| Formula | Space group | System | Functional | Result |
|---|---|---|---|---|
| InRu₂Y₃ | P4/mmm | biaxial ε∥ = -1%, (110) plane | r2SCAN meta-GGA | density of states within about 0.2 eV of the Fermi energy 0.501 states/eV per atom; strain energy Es 1.916 meV per atom; mean in-plane stress σ∥ (positive = tensile) -1.442 GPa |
| MgPt2Cd | I4/mmm | - | HSE06 hybrid DFT | density of states within about 0.2 eV of the Fermi energy 0.198 states/eV per atom; avg. Fermi velocity vF 12.48 10⁵ m/s; G_VRH 60.62 GPa; Young's modulus (Voigt–Reuss–Hill average) 159.5 GPa; elastic stiffness coefficient c11 204.0 GPa; elastic stiffness coefficient c12 100.9 GPa |